Simulation summary

The (10-1) surface of CaCo3(P2O7)2 (space group P21/c) (ending in half a plane of O over Co, O (out of PO), O, P (out of PO), half a plane of O and O) was studied in r2SCAN+U, where its outward displacement of the outermost O atoms relative to the slab centre equals 0.17 angstrom. A dilute Cu solute in Nb2PdS6 (space group C2/m, monoclinic) was studied in r2SCAN+rVV10 (remark: it replaces Pd; with a chemical potential of -0.91 eV for the replaced atom), where its solution energy E_sol (elemental solute reference) equals 0.07 eV. Within r2SCAN+rVV10 with HSE06 band edges, F on Te's site in AgCd2AlTe4 (space group I-42m) is found to have a ZPL energy for electron capture by the 0 charge state of 1.31 eV, a lattice reorganization energy λ (e⁻ capture, initial q = 0) of 0.73 eV, a mean phonon energy of the q → q − 1 electron-capture transition with q = 0 of 13 meV, a classical energy barrier to non-radiative electron capture by the defect in charge state 0 of 0.12 eV, a PL peak position for radiative electron capture by the 0 charge state of 0.58 eV and a spectral width of the emission at T = 300 K (e⁻ capture, initial q = 0) of 0.46 eV. Within r2SCAN with HSE06 band edges, Ba vacancy in Ba2SrO3 (space group Immm) (in the growth that favours it most) is found to have a defect formation energy ΔHD,q (q = 0, EF = EV) of 3.10 eV, a defect formation energy ΔHD,q (q = -1, EF = EV) of 3.30 eV and a defect formation energy ΔHD,q (q = -2, EF = EV) of 4.00 eV. Within r2SCAN with HSE06 band edges, F on O's site in wolframite-type ScNbO4 (space group P2/c) (site 4g at 0.28 0.39 0.06) is found to have a ZPL position for hole capture by a center of charge 0 of 4.29 eV, a lattice relaxation energy for hole capture by the 0 charge state of 0.92 eV, an average phonon energy ⟨ħω⟩ for hole trapping at a defect of charge 0 of 81 meV, a lower bound on the HR factor for hole capture at charge 0 of 11.3, a classical nonradiative hole-trapping barrier (defect charge 0 before capture) of 3.08 eV and a peak emission energy Eem for hole capture at charge 0 (if radiative) of 3.36 eV. Li on Be's site in Be2PN3 (space group Cmc21) (in the growth that favours it most) was studied in r2SCAN with HSE06 band edges (remark: further charges may be stable), where its defect formation energy E^f for a mid-gap Fermi level equals 0.71 eV. Sn-site Sm in Ba13Sn8Si6As22 (space group I-42m, tetragonal) (under the most favorable growth conditions for the defect) was studied in r2SCAN+rVV10 with HSE06 band edges, where its defect formation energy ΔHD,q (q = +1, EF = EV) equals 1.03 eV, its defect formation energy ΔHD,q (q = 0, EF = EV) equals 1.88 eV and its defect formation energy ΔHD,q (q = -1, EF = EV) equals 2.88 eV. C2H3ClCuN (001) (space group Pnma, orthorhombic) (top layer 2 H, then C, from the bulk band edges) was studied in r2SCAN+rVV10, where its VBM depth below vacuum equals 4.45 eV. Within DD-RSH-CAM, a Ge interstitial in scheelite hafnium germanate is found to have a ZPL position for hole capture by a center of charge +1 of 4.94 eV, a lattice relaxation energy for hole capture by the +1 charge state of 1.22 eV, a peak emission energy Eem for hole capture at charge +1 (if radiative) of 3.72 eV and a spectral width of the emission at T = 300 K (h⁺ capture, initial q = +1) of 0.78 eV. Antisite Se on the Zn sublattice in CdZnSe2 (space group Cm, monoclinic) (on the 2a site, fractional coordinates 0.75, 0, 0.24) was studied in r2SCAN+rVV10 with HSE06 band edges (remark: further charges may be stable), where its unpaired electron count at charge +2 equals 0.00, its unpaired electron count at charge +1 equals 1, its unpaired electron count at charge 0 equals 0.00 and its unpaired electron count at charge -2 equals 0.00. Ca-site La in CaY2O4 (space group Cmcm, orthorhombic) (under the most favorable growth conditions for the defect) was studied in r2SCAN with HSE06 band edges (remark: further charges may be stable), where its defect formation energy ΔHD,q (q = +1, EF = EV) equals -4.75 eV. B on Ge's site next to interstitial F in zinc-blende SiGe (space group F-43m) (an ordered alloy) was studied in r²SCAN (remark: B_Ge–F_i(0) can rearrange into a lower defect; B_Ge–F_i can rearrange into a lower defect; F_i(+1) can rearrange into a lower defect; F_i can rearrange into a lower defect), where its binding energy (energy released on pairing) for (B_Ge–F_i)^0 from B_Ge^-1 + F_i^+1 equals 0.65 eV. Within HSE, SrTi(PO4)2 (101) (space group C2/m, monoclinic) (top layer 2 O, then 2 O and P, from the bulk band edges) is found to have a VBM depth below vacuum of 8.77 eV. A vacancy on the As sublattice in CuAu-ordered InAlAs2 (space group P-4m2, tetragonal) was studied in r2SCAN+rVV10 with HSE06 band edges (remark: further charges may be stable), where its spectral width of the emission at T = 300 K (h⁺ capture, initial q = -1) equals 0.43 eV. zircon scandium vanadate (100) (top layer O, then ScVO2, from the bulk band edges) was studied in r²SCAN, where its E_vac − E_CBM equals 5.20 eV. Ba3TiSn2O9 (space group P-3m1) was studied in r²SCAN, where its theoretical E_gap equals 3.30 eV. AgInTeS (101) (space group I2_12_12_1, orthorhombic) (top layer Te, then In, from the bulk band edges) was studied in HSE, where its VBM depth below vacuum equals 5.80 eV. Within HSE, a random alloy of Ca0.35Sr0.65MoO4 (space group I41/a) is found to have a band gap from the valence band maximum to the conduction band edge near k = (0.35, 0.54, 0) of 5.37 eV. A random alloy of ZnSi0.25Sn0.75P2 (space group I-42d, tetragonal) was studied in r²SCAN, where its average volume per atom equals 21.6 Å3/atom. Within HSE, C-site B paired with C-site P in 4H-silicon carbide (space group P6_3mc, hexagonal) (remark: shallow levels aren't counted) is found to have a highest stable q of 1 e and a lowest stable q of 0 e. Within r2SCAN with HSE06 band edges, a vacancy on the S sublattice in RbCu2VS4 (space group Ama2, orthorhombic) (4b (0.25 0.3 0.51), allowed μi giving the lowest defect E_form) (remark: further charges may be stable) is found to have a defect formation energy E^f for a mid-gap Fermi level of 1.95 eV. Within HSE, the (100) surface of Gd2ZnO4 (space group C2/m) (ending in O over O and Gd, from the bulk band edges) is found to have an E_vac − E_CBM of 2.45 eV. Y and Zn on each other's sites in Y6Zn23 (space group Fm-3m, cubic) (charge: 0) was studied in r²SCAN, where its close anti-site pair energy equals 2.04 eV. Within HSE, Cu-site Mg in Cu2InAlTe4 (space group I-42m, tetragonal) (remark: further charges may be stable) is found to have a (+1/0) defect level above the top of the valence band of 1.17 eV and a (+1/0) defect level below the bottom of the conduction band of 0.02 eV.